Calculated properties

1. diamond cubic silicon, interstitial ruthenium, charge +1, spin 1/2, about D2d symmetry, nucleus: Si with 4 Si at 2.35 to 2.37 Å, 4.51 Å from the atom with the most spin, mean of 8 alike: DD-PBE0 on HSE06 geometries (remark: the isotropic part lacks core polarization) ²⁹Si isotropic hyperfine coupling constant -4.41 MHz, anisotropic part b of the silicon-29 hyperfine interaction (where A∥ = a + 2b) -0.41 MHz